DFT results

Within LDA, neutral antisite hafnium on the nickel sublattice in Hf₄NiAl in #97 (relative to the pure elements, supercell of 24 atoms) (remark: doubtful: it includes the strain energy of another functional's geometry) is found to have an E_f of 1.25 eV. Within PBEsol, neutral interstitial hydrogen in MgIn₄Ga₄ in #139 (relative to the pure elements, supercell of 27 atoms) (remark: doubtful) is found to have an E_f of 0.99 eV. A neutral native vanadium interstitial in VAl₂Cl₈ in #15 (relative to the pure elements, supercell of 44 atoms) was studied in BEEF-vdW (remark: doubtful: it includes the strain energy of another functional's geometry), where its E_f equals 4.01 eV. Within HSE06, neutral antisite zinc on the bismuth sublattice in ZnBi₂O₆ in #162 (relative to the pure elements, supercell of 27 atoms) (remark: doubtful: it includes the strain energy of another functional's geometry) is found to have an E_f of 5.54 eV. Within SCAN, a neutral Sn vacancy (site 3 of 3) in PbSnS2 in C2/m (48-atom cell, from the pure elements) (remark: doubtful: it includes the strain energy of another functional's geometry) is found to have an E_f of 0.57 eV. Within LDA, a neutral Tl-on-Rb antisite in RbTl3I4 in Cmmm (32-atom cell, from the pure elements) (remark: doubtful: it includes the strain energy of another functional's geometry) is found to have an E_f of 1.95 eV. Neutral antisite zinc on the gallium sublattice in Mg₃ZnGa₄ in #2 (relative to the pure elements, supercell of 32 atoms) was studied in r2SCAN-L (remark: doubtful: it includes the strain energy of another functional's geometry), where its E_f equals -0.05 eV. A neutral native barium interstitial in BaPt₂Ga₂ in #139 (relative to the pure elements, supercell of 25 atoms) was studied in MACE-MPA-0 (machine-learned potential) (remark: doubtful: the cell, or its vacuum, may be too small for this result), where its E_f equals 2.60 eV.